a cubic LaN(100)/tetragonal CuInS2(110) heterostructure was studied in r2SCAN+rVV10 with HSE06 band edges, where its valence band lineup (LaN measured from CuInS2) equals -0.308 eV and its conduction band lineup (LaN measured from CuInS2) equals -0.855 eV.
Within r2SCAN+rVV10 with HSE06 band edges, a half-Heusler LiZnP(110)/c-BN(110) heterostructure is found to have a valence band lineup (LiZnP measured from BN) of 2.33 eV and a conduction band lineup (LiZnP measured from BN) of -1.61 eV.
Within r2SCAN+rVV10 with HSE06 band edges, Pca21 ZrO2(110) on P2/c ScNbO4(110) is found to have a valence band lineup (ZrO2 measured from ScNbO4) of 0.105 eV and a conduction band lineup (ZrO2 measured from ScNbO4) of 0.470 eV.
a tetragonal SrHBr(001)/cubic SrS(100) heterostructure was studied in r2SCAN+rVV10 with HSE06 band edges, where its valence band lineup (SrHBr measured from SrS) equals -1.11 eV and its conduction band lineup (SrHBr measured from SrS) equals 0.251 eV.
a Ruddlesden-Popper Ba2ZrS4(001)/hexagonal ZnO(10-10) heterostructure was studied in r2SCAN+rVV10 with HSE06 band edges, where its valence band lineup (Ba2ZrS4 measured from ZnO) equals 0.531 eV and its conduction band lineup (Ba2ZrS4 measured from ZnO) equals -0.629 eV.
a rhombohedral TlErS2(0001)/orthorhombic Ag3AsS4(010) heterostructure was studied in r2SCAN+rVV10 with HSE06 band edges (remark: 4f levels left out), where its valence band lineup (TlErS2 measured from Ag3AsS4) equals 1.32 eV and its conduction band lineup (TlErS2 measured from Ag3AsS4) equals 1.55 eV.
Within r2SCAN+rVV10 with HSE06 band edges, an α-CdP2(110)/α-BiTaO4(010) heterostructure, fit 2 is found to have a valence band lineup (CdP2 measured from BiTaO4) of 1.75 eV and a conduction band lineup (CdP2 measured from BiTaO4) of -0.343 eV.
Within r2SCAN+rVV10 with HSE06 band edges, a tetragonal ZnF2(110)/orthorhombic Rb2S5(001) heterostructure is found to have a valence band lineup (ZnF2 measured from Rb2S5) of -2.66 eV and a conduction band lineup (ZnF2 measured from Rb2S5) of 0.736 eV.
Within r2SCAN+rVV10 with HSE06 band edges, P-31m SrSb2O6(10-12) on I4/mmm BaO2(001) is found to have a valence band lineup (SrSb2O6 measured from BaO2) of -1.92 eV and a conduction band lineup (SrSb2O6 measured from BaO2) of -0.917 eV.
a hexagonal PrBr3(10-11)/cubic GaAs(100) heterostructure, fit 4 was studied in r2SCAN+rVV10 with HSE06 band edges (remark: 4f levels left out), where its valence band lineup (PrBr3 measured from GaAs) equals -2.73 eV and its conduction band lineup (PrBr3 measured from GaAs) equals 0.273 eV.
Within r2SCAN+rVV10 with HSE06 band edges, a cubic MgS(100)/fergusonite GdNbO4(110) heterostructure, fit 2 (remark: 4f levels left out) is found to have a valence band lineup (MgS measured from GdNbO4) of 1.53 eV and a conduction band lineup (MgS measured from GdNbO4) of 0.173 eV.
Within r2SCAN+rVV10 with HSE06 band edges, a cubic Xe(100)/cubic antiperovskite Ca3PN(100) heterostructure is found to have a valence band lineup (Xe measured from Ca3PN) of -5.57 eV and a conduction band lineup (Xe measured from Ca3PN) of -0.217 eV.